formula  case  theory  remark  result
amorphous SiO2 with 4.1 OH per nm²  reaction O-H* + Si3H8 → O-SiH(SiH3)2* + H2, 1.45 nm² cell  HSE06-D3(BJ)//r²SCAN+rVV10  r2SCAN+rVV10 missed its lab check on barriers; one patch of a glass that a learned potential made; the slab has a lower form  activation energy from the adsorbed state 1.78 eV; apparent barrier (transition state vs. separated reactants) 0.93 eV
otherwise Cl-passivated Si(001)-2×1 surface with rebonded SB steps  reaction Cl* + H* → HCl(g) (recombinative desorption) at two neighbouring rebonded atoms at a step's foot (Si-Cl and Ge-H), 4.73 nm² surface cell  r²SCAN+rVV10  this method missed its lab check on barriers; the saddle may be that of another motion  forward activation energy 2.41 eV; reverse activation energy from the adsorbed products 0.06 eV; overall activation energy, largest rise from any state to a later one, with desorption included 2.82 eV
Si(111) whose top-layer Si atoms each carry one H  etch step (*Si)GeH2Cl → *SiCl + GeH2(g) (GeH2 leaving), 1.15 nm² surface cell  ωB97M-V//r²SCAN+rVV10 with a CCSD(T) cluster correction  r2SCAN+rVV10 missed its lab check on barriers; the products lie above the transition state; the saddle covers only part of the step  barrier height 1.87 eV; overall energy barrier, desorption included (largest energy rise from any state to any later state) 1.87 eV
a-Al2O3 slab with 7.2 surface OH per nm²  reaction O-H* + Ru(EtCp)2 → O-Ru(EtCp)* + EtCpH (Ru(EtCp)2 = bis(ethylcyclopentadienyl)ruthenium), 1.11 nm² supercell  rev-vdW-DF2//r²SCAN+rVV10  r2SCAN+rVV10 missed its lab check on barriers; includes a surface proton's move; one patch of a glass that a learned potential made; the slab has a lower form  activation energy from the adsorbed state 1.93 eV
amorphous Si3N4 surface with 4.3 NH2 nm⁻² and 4.3 NH nm⁻²  reaction N-H* + Hf(MeCp)2Me2 → N-Hf(MeCp)2Me* + CH4 (Hf(MeCp)2Me2 = dimethylbis(methylcyclopentadienyl)hafnium) at a full inhibitor layer of acetic acid (bound by AcOH + NH2* → C2H3O2* + NH3; 4.3 per nm²), less one molecule per cell,, 1.16 nm² supercell  optB88-vdW//r²SCAN+rVV10  not checked against measurements; crowded by its periodic images; its edge-sharing tetrahedra may be unusually reactive; one patch of a glass that a learned potential made; the slab has a lower form  activation energy from the adsorbed state 1.90 eV
hydroxylated HfO2 (monoclinic) (-111), 2.3 terminal + 2.3 bridging OH/nm^2  reaction O-H* + O-Hf(OH)3* → (O)2Hf(OH)2* + H2O (condensation; following O-H* + HfCl4 → O-HfCl3* + HCl and then O-HfCl3* + H2O → O-HfCl2(OH)* + HCl and then O-HfCl2(OH)* + H2O → O-HfCl(OH)2* + HCl and then O-HfCl(OH)2* + H2O → O-Hf(OH)3* + HCl; the grafted Hf is bonded to two O and one OH of the surface), 1.31 nm² surface cell  HSE06-D3(BJ)//r²SCAN+rVV10  not checked against measurements  forward activation energy 0.95 eV; reverse activation energy from the adsorbed products 0.16 eV; overall activation energy, largest rise from any state to a later one, with desorption included 1.93 eV